DFT results

| formula | space group | method | wavenumber of the strongest IR band [1/cm] | band strength A of the most intense infrared absorption [km/mol per formula unit] | ΣI_IR/V (all modes) [km/mol per Å³] | fraction of the total IR intensity in the strongest line [%] | highest Γ-point phonon frequency without LO–TO splitting [1/cm] |
|---|---|---|---|---|---|---|---|
| GeOF2 | Pna21 | DFT (r2SCAN) | 892 | 393 | 19.27 | 34 | 963 |